Simulation summary

α-quartz SiO2 (P3221), N on O's site next to interstitial Li, charge +1, spin 1/2, about C1 symmetry, nucleus: Si with 3 O at 1.59 to 1.64 Å, 1 N at 1.72 Å and 1 Li at 2.58 Å, 1.72 Å from the atom with the most spin by DD-PBE0 on HSE06 geometries → site spin magnetisation (Voronoi-cell integration) 0.006 electrons
nonpolar orthorhombic Pbcn polymorph of HfO$_2$ in which Y occupies 3.12% of the metal positions and H occupies 1.56% of the anion positions, fully relaxed, single Hf$_{31}$YO$_{63}$H SQS by LDA (remark: not checked against measurements) → energy difference from the polar Pca2_1 phase, E − E(Pca2_1) 131.0 meV per formula unit
beta-Ga$_2$O$_3$ (C2/m), Mg–Al defect pair (MgGa–AlGa), charge 0, spin 1/2, on the Ga site with 6 O at a mean 2.00 Å and the Ga site with 6 O at a mean 2.00 Å, about C1 symmetry, nucleus: Ga with 4 O at 1.81 to 1.93 Å, 1.93 Å from the atom with the most spin by r²SCAN on HSE06 geometries → ⁶⁹Ga quadrupolar coupling constant C$_Q$ 30.3 MHz, site spin magnetisation (Voronoi-cell integration) -0.006 electrons
gaseous MoCl3(NCMe)2, name: bis(acetonitrile)trichloromolybdenum by ωB97M-V//ωB97X-D3(BJ) (remark: not checked against measurements; a ground state's spin is unsure) → vertical photodetachment energy of the anion (loosely associated fragments) 3.08 eV
gaseous Ru(dmbd)(CO)2, name: dicarbonyl(2,3-dimethylbutadiene)ruthenium by binary-encounter-Bethe (BEB) theory on G0W0 levels//ωB97X-D3(BJ) (remark: not checked against measurements) → maximum of the total ionization cross section σ$_{ion}$(E) for electron collisions 29.1 Å², electron energy at the peak of the ionisation cross section 76 eV
monoclinic HfO2 (P21/c), S on O's site next to S on O's site, in its lowest form at each charge by r2SCAN (remark: the supercell may bias an open shell's anisotropy; not checked against measurements) → algebraically smallest eigenvalue of P$_{ij}$, the elastic dipole tensor, in the -1 charge state with E$_F$ at the valence-band edge (positive if the crystal expands) 3.0 eV, median eigenvalue of P$_{ij}$ for q = -1 and E$_F$ = E$_v$ (positive = lattice expansion) 25.1 eV, P$_{max}$(q = -1, E$_F$ = E$_{VBM}$), largest eigenvalue of the elastic dipole tensor (positive = expansion) 32.5 eV
gas-phase protolysis Sc(Me-amd)Cp2 + CH3OH → Sc(CH3O)Cp2 + HMe-amd, HMe-amd: N,N'-dimethylacetamidine, Me-amd: N,N'-dimethylacetamidinate by PBE0-D3(BJ)//ωB97X-D3(BJ) (remark: the same calculation in ωB97M-V missed its lab check on activation energies; the saddle lies below the separated products) → enthalpy of activation at 298 K (singlet pathway, from separated reactants) -12.0 kJ mol⁻¹
wurtzite AlN (P63mc), Ti on Al's site next to Zn on Al's site, charge -1, spin 1/2, about Cs symmetry, nucleus: Zn with 4 N at 2.00 to 2.05 Å, part of the defect, 2.95 Å from the atom with the most spin by PBEsol on HSE06 geometries (remark: the isotropic part lacks core polarization) → ⁶⁷Zn Fermi contact parameter a -0.94 MHz, axial hyperfine parameter b(⁶⁷Zn) (where A∥ = a + 2b) -0.43 MHz
gas-phase abstraction Rh(MeCp)(chd) + H → Rh(cyclo[CH2CHCHCHCHCH])(MeCp) + H2, chd: 1,3-cyclohexadiene by transition-state theory with Eckart tunneling on PW6B95-D3(BJ)//ωB97X-D3(BJ) (remark: not checked against measurements) → log10(k$_∞$/cm³ molecule⁻¹ s⁻¹) at 100 °C -11.2, log10(k$_∞$/cm³ molecule⁻¹ s⁻¹) at 200 °C -11.1, log10(k$_∞$/cm³ molecule⁻¹ s⁻¹) at 300 °C -11.0, log10(k$_∞$/cm³ molecule⁻¹ s⁻¹) at 400 °C -10.9
polar o-HfO$_2$ co-doped on the cation sublattice with La (6.25%) and Ta (6.25%), film orientation (001), biaxial strain -2%, one Hf$_{28}$La$_2$Ta$_2$O$_{64}$ SQS, switching path: uniform, polar ↔ spacer layer swap by r²SCAN+rVV10 → average volume per cation in the transition-state structure 32.82 Å3, calculated E$_{gap}$ (at the transition state) 4.3 eV
monoclinic ZrO$_2$, Si–C defect pair (SiZr–CO), charge -1, spin 1/2, on the O site with 4 Zr at a mean 2.21 Å, about C1 symmetry, nucleus: Zr with 6 O at 2.03 to 2.35 Å and 1 C at 2.35 Å, 2.35 Å from the atom with the most spin by PBEsol on HSE06 geometries (remark: this charge is never the stable one) → quadrupolar coupling constant of ⁹¹Zr -34.0 MHz, site spin magnetisation (Voronoi-cell integration) 0.027 electrons
CH$_3$CHCH(ads) → CH$_2$CHCH(ads) + H(ads) on the Rh(100) surface by rev-vdW-DF2 (remark: this method missed its lab check) → activation barrier relative to the adsorbed reactant 0.28 eV
antipolar Pbca-Hf$_{0.75}$Zr$_{0.25}$O$_2$ with 6.25% of the host cations replaced by germanium, fully relaxed, single Hf$_{23}$Zr$_7$Ge$_2$O$_{64}$ SQS by r²SCAN+rVV10 (remark: not checked against measurements) → shortest pseudocubic lattice parameter 4.995 angstrom, intermediate pseudo-cubic cell parameter 5.042 angstrom, pseudocubic long-axis length 5.197 angstrom
Sr and Ti co-doped wurtzite GaN (4.17% and 4.17% of cation sites, respectively), no applied stress, one quasirandom Ga$_{44}$Sr$_2$Ti$_2$N$_{48}$ supercell, single-domain homogeneous reversal by way of the h-BN-type structure by PBEsol (remark: the same calculation in r2SCAN+rVV10 missed its lab check; real films switch at far lower fields) → ideal coercive field from the steepest point of the switching energy profile, forward 36.6 MV/cm, intrinsic switching field from the maximum slope of the energy path, backward 36.8 MV/cm
amorphous In-Zn oxide (In:Zn = 1:1), In atom (bonded to 6 O; 3.57 Å from the defect) at an O vacancy holding one H (charge -1; as H on metal; the missing O was bonded to 1 In and 2 Zn; nearest metals Zn at 1.7 Å, In at 1.9 Å, Zn at 2.0 Å, Zn at 3.1 Å and Zn at 3.4 Å) by r2SCAN (remark: not checked against measurements; a learned potential made the glass; it may ionize in a larger cell; metals trap two of the electrons, and in HSE06 such forms are almost never as stable as charge +1; without the cell's charged background, about 0.2 eV higher per unit of positive charge; with the core hole its sign may differ) → In 1s binding energy shift without final-state effects, relative to the In average in the defect-free film 0.07 eV, defect-induced initial-state shift in the In 1s binding energy of the same atom 0.00 eV
quartz-type GeO$_2$, Y–P defect pair (YGe–PGe), charge 0, C1 symmetry, local vibrational mode: the 6th highest of 9, in a phonon gap by r2SCAN → mode kinetic energy fraction on O at 1.56 Å from the defect P atom (higher value of 2 such neighbors) 0.35, KE(defect P)/KE(mode) 0.24, modal KE fraction (O neighbour, 1.54 Å from defect P) 0.17, squared amplitude of the normalized mass-weighted eigenvector on a Ge atom close to the defect 0.08, KE(O)/KE(mode) for O at 1.56 Å from defect P (lower ratio of 2 such atoms) 0.07, modal KE fraction (O neighbour, 1.49 Å from defect P) 0.04
the 180° domain wall on (010) in polar orthorhombic (Pca21) Zr0.929Ce0.071O2, with the tetragonal pattern reversed and the polar layers in register, which is locally Pbca, one random arrangement of 168 sites by r²SCAN on r²SCAN+rVV10 geometries (remark: not checked against measurements) → areal energy density of the domain wall -13 mJ/m²
amorphous oxide of In and Zn in the atomic ratio 1:5, O atom (bonded to 4 Zn; 3.90 Å from the defect) at interstitial H (charge +1; as a hydroxyl; nearest metals Zn at 2.4 Å, Zn at 2.4 Å, Zn at 2.6 Å, Zn at 2.6 Å and In at 2.7 Å) by r2SCAN (remark: not checked against measurements; a learned potential made the glass; without the cell's charged background, about 0.2 eV higher per unit of positive charge; with the core hole its sign may differ) → O 1s binding energy shift without final-state effects, relative to the O average in the defect-free film -0.02 eV, defect-induced initial-state shift in the O 1s binding energy of the same atom 0.12 eV
HfZrO4 (Pc), Si on Hf's site next to a vacancy of O, polar orthorhombic phase, Hf and Zr in alternate (001) planes, charge -1, at a 3-fold site of O, C1 symmetry by RPBE at r²SCAN's lattice → average Si–O bond length over 2 bonds to the defect Si 1.743 angstrom
amorphous indium gallium zinc oxide with an atomic ratio of In:Ga:Zn = 1:4:1, Zn atom (bonded to 4 O at 1.90 to 2.05 Å), quenched structure 4, no defects by r²SCAN with semicore states (remark: such values missed their lab check; a learned potential made the glass) → C_Q (e²qQ/h) of ⁶⁷Zn 19.3 MHz
an adatom of Al on free-standing monolayer GeS (puckered) by HSE06 (remark: the same atoms are lower as another defect; such sites, shapes and spins missed their lab check) → N_↑ − N_↓ (q = -1) 0.0 μ_B, d$_{NN}$(Al–S), q = -1 2.42 angstrom, perpendicular height of the Al atom above the sheet's outermost atomic plane for q = -1 1.44 angstrom, Bader partial charge on the Al atom, cell charge -1 0.97 e
EtSH adsorbed on GaAs(100)-(2×2), ending in As dimers with one H each, coverage 0.78 per nm², intact by r²SCAN+rVV10 → net atoms-in-molecules (Bader) charge on the adsorbate -0.01 e, adsorption-induced vacuum level shift -0.39 eV
amorphous Al2O3 between TaN(001) electrodes with 4.8 more O per nm², N atom (bonded to 4 Ta at 2.03 to 2.38 Å and 1 La at 2.51 Å; bonded to the added La; in the electrode's outer plane) at La on Ta's site (0.8 Å outside the electrode's outer plane) in a stack by r²SCAN ΔSCF (remark: atoms' shifts narrowly missed their lab check; one small model of the interface; the stack has a lower, rebuilt form; includes a wider rearrangement of the stack; atoms move off their sites) → N 1s binding energy shift with respect to the same atom without the defect -0.89 eV
solid Au(C9H18N2)(hmds) (C9H18N2 has SMILES CC(C)N1[C-]=[N+](C(C)C)CC1), crystalline molecular solid, C2/c symmetry, primitive-cell Z = 2 by r²SCAN-D4//rev-vdW-DF2 (remark: the same calculation in rev-vdW-DF2 missed its lab check on differences between like compounds) → sublimation enthalpy ΔH$_{sub}$ at 298 K 130.6 kJ mol⁻¹